r²SCAN+rVV10 run on Cs5CuO2Se in P4/mmm finished: electron density-of-states effective mass = 0.72 m0, effective density of states at the conduction band edge at 300 K = 1.5e+19 per cm³, energy of the next conduction band above the lowest one = 1.11 eV, effective mass of holes = 2.8 m0, valence-band density-of-states effective mass = 9.5 m0, valence band effective density of states N_v at 300 K = 7.3e+20 per cm³
r2SCAN run on Na3Th2PuN6 in C2/m finished: electron density-of-states effective mass = 1.8 m0, effective density of states at the conduction band edge at 300 K = 5.9e+19 per cm³, energy difference from the first conduction band to the next with the same spin = 0.18 eV, E_CBM(opposite spin) − E_CBM = 0.26 eV, effective mass of holes = 1.2 m0, valence-band density-of-states effective mass = 1.6 m0
r2SCAN run on K₂Ag₂SiS₄ in Fddd, orthorhombic finished: electron density-of-states effective mass = 0.34 m0, effective density of states at the conduction band edge at 300 K = 4.9e+18 per cm³, energy of the next conduction band above the lowest one = 0.55 eV, effective mass of holes = 1.2 m0, valence-band density-of-states effective mass = 1.8 m0, valence band effective density of states N_v at 300 K = 6.2e+19 per cm³
r2SCAN run on RbV₃O₆(SeO₃)₂ in P6₃, hexagonal finished: electron density-of-states effective mass = 15 m0, effective density of states at the conduction band edge at 300 K = 1.5e+21 per cm³, energy of the next conduction band above the lowest one = 0.00 eV, effective mass of holes = 4.8 m0, valence-band density-of-states effective mass = 14 m0, valence band effective density of states N_v at 300 K = 1.3e+21 per cm³
r²SCAN+rVV10 run on K₂NaCaBr₅ in Cmc2₁, orthorhombic finished: electron density-of-states effective mass = 0.39 m0, effective density of states at the conduction band edge at 300 K = 6.1e+18 per cm³, energy of the next conduction band above the lowest one = 0.20 eV, effective mass of holes = 9.3 m0, valence-band density-of-states effective mass = 9.3 m0, valence band effective density of states N_v at 300 K = 7.2e+20 per cm³
r²SCAN+rVV10 run on CsCl-type CsBr in Pm-3m, cubic finished: electron density-of-states effective mass = 0.68 m0, effective density of states at the conduction band edge at 300 K = 1.4e+19 per cm³, energy of the next conduction band above the lowest one = 0.00 eV, effective mass of holes = 2.2 m0, valence-band density-of-states effective mass = 7.2 m0, valence band effective density of states N_v at 300 K = 4.8e+20 per cm³
r²SCAN+rVV10 run on K3Pr2SmSe6 in C2/m finished: electron density-of-states effective mass = 1.3 m0, effective density of states at the conduction band edge at 300 K = 3.9e+19 per cm³, energy of the next conduction band above the lowest one = 0.36 eV, effective mass of holes = 0.75 m0, valence-band density-of-states effective mass = 1.4 m0, valence band effective density of states N_v at 300 K = 4.1e+19 per cm³
r²SCAN+rVV10 run on C₅H₁₆Cl₂O₉P₂Zn in P-1, triclinic finished: electron density-of-states effective mass = 9.7 m0, effective density of states at the conduction band edge at 300 K = 7.6e+20 per cm³, energy of the next conduction band above the lowest one = 0.00 eV, effective mass of holes = 19 m0, valence-band density-of-states effective mass = 12 m0, valence band effective density of states N_v at 300 K = 1e+21 per cm³
r²SCAN+rVV10 run on ScHBrCl in P-6m2, hexagonal finished: electron density-of-states effective mass = 7.3 m0, effective density of states at the conduction band edge at 300 K = 5e+20 per cm³, energy of the next conduction band above the lowest one = 0.00 eV, effective mass of holes = 2.1 m0, valence-band density-of-states effective mass = 3.8 m0, valence band effective density of states N_v at 300 K = 1.9e+20 per cm³
r2SCAN run on NaCuNpSe₃ in Cmcm, orthorhombic finished: electron density-of-states effective mass = 9.9 m0, effective density of states at the conduction band edge at 300 K = 7.8e+20 per cm³, energy difference from the first conduction band to the next with the same spin = 0.00 eV, effective mass of holes = 1.6 m0, valence-band density-of-states effective mass = 4.5 m0, valence band effective density of states N_v at 300 K = 2.4e+20 per cm³
r²SCAN+U run on PtCrTaO₆ in P4₂nm, tetragonal finished: electron density-of-states effective mass = 0.90 m0, effective density of states at the conduction band edge at 300 K = 2.2e+19 per cm³, energy difference from the first conduction band to the next with the same spin = 0.32 eV, effective mass of holes = 5.8 m0, valence-band density-of-states effective mass = 8.2 m0, valence band effective density of states N_v at 300 K = 5.9e+20 per cm³
r2SCAN run on Ba₂AlUS₆ in Fm-3m, cubic finished: electron density-of-states effective mass = 5.5 m0, effective density of states at the conduction band edge at 300 K = 3.2e+20 per cm³, energy difference from the first conduction band to the next with the same spin = 0.13 eV, effective mass of holes = 0.77 m0, valence-band density-of-states effective mass = 2.3 m0, valence band effective density of states N_v at 300 K = 8.6e+19 per cm³